PET-OMat-S (machine-learned potential) predicts that Pt5PdGe2Si [Amm2] (+3% uniaxial strain along [010], other dimensions held) has an elastic strain energy of 9.814 meV per atom and a σ (uniaxial, tension positive) of 6.474 GPa.

PET-OMAD-S (machine-learned potential) gives orthorhombic As1 Nb4 P5 Ta2 [Imm2] (+0.75% (001) biaxial strain) an elastic strain energy of 1.893 meV per atom and an average in-plane normal stress (+ tensile, − compressive) of 2.483 GPa.

MACE-MPA-0+D3(BJ) (machine-learned potential) predicts that LuScTa2O8 [P2] (-2% uniaxial strain along [001]) has an elastic strain energy of 3.122 meV per atom and a σ (uniaxial, tension positive) of -4.112 GPa.

PET-MAD-S 1.6 (machine-learned potential) gives orthorhombic Bi1 O4 Re1 [Cmcm] (-3% [001] uniaxial strain, lateral dimensions fixed) an elastic strain energy of 8.844 meV per atom and a σ (uniaxial, tension positive) of -7.433 GPa.

r2SCAN predicts that orthorhombic As6 B5 Ga1 [Pmm2] (-3% [001] uniaxial strain, lateral dimensions fixed) has an elastic strain energy of 10.72 meV per atom and a σ (uniaxial, tension positive) of -7.634 GPa.

MACE-MPA-0 (machine-learned potential) gives tetragonal ordered Hf0.5Zr0.5O2 [P-4m2] (-0.5% (110) biaxial strain) an elastic strain energy of 0.718 meV per atom and an average in-plane normal stress (+ tensile, − compressive) of -2.016 GPa.

MACE-MPA-0+D3(BJ) (machine-learned potential) predicts that monoclinic ordered Ga0.5Al0.5N [Cm] (under uniaxial strain of -0.5% in the [010] direction) has an elastic strain energy of 0.229 meV per atom and a σ (uniaxial, tension positive) of -1.395 GPa.

MACE-MPA-0 (machine-learned potential) predicts that orthorhombic ordered Hf0.8Ti0.2C [Immm] (+1.6% (100) biaxial strain) has an elastic strain energy of 11.19 meV per atom and an average in-plane normal stress (+ tensile, − compressive) of 8.974 GPa.

PET-OMat-S (machine-learned potential) gives Ga2AlP3 [P3m1] (-2.4% uniaxial strain along [1-100]) an elastic strain energy of 4.831 meV per atom and a σ (uniaxial, tension positive) of -3.040 GPa.

MEAM (force field) predicts that B2 PdAl (+0.5% (110) biaxial strain) has an elastic strain energy of 0.454 meV per atom and an average in-plane normal stress (+ tensile, − compressive) of 1.088 GPa.

GFN1-xTB (tight binding) predicts that WZ InP (under uniaxial strain of +2% in the [0001] direction) has an elastic strain energy of 3.271 meV per atom and a σ (uniaxial, tension positive) of 2.009 GPa.

PET-OMat-S (machine-learned potential) gives orthorhombic O4 Ti1 W1 [Cmmm] ([010], [100] shear strain component = +4.5%) (remark: doubtful: it relaxed to a cell whose proportions differ from the given one's by over 8%) an elastic strain energy of 2.827 meV per atom and a shear stress component of 1.763 GPa.

PBEsol gives half-Heusler ScNiBi [F-43m] (-1.6% biaxial strain in the (001) plane) an elastic strain energy of 7.045 meV per atom and an average in-plane normal stress (+ tensile, − compressive) of -3.603 GPa.

PBE gives Sc4Ir7Co [C2/m] (+0.8% uniaxial strain along [001]) (remark: doubtful: it includes the strain energy of another functional's geometry) an elastic strain energy of -1.417 meV per atom.

r2SCAN predicts that rhombohedral Ba4 O6 Pd1 [R-3c] (+1.6% (10-10) biaxial strain) (remark: doubtful) has an elastic strain energy of 3.865 meV per atom.

PET-MAD-S 1.6 (machine-learned potential) gives gamma-CuI [F-43m] (+2% biaxial strain in the (111) plane, other dimensions held) an elastic strain energy of 6.897 meV per atom and an average in-plane normal stress (+ tensile, − compressive) of 1.933 GPa.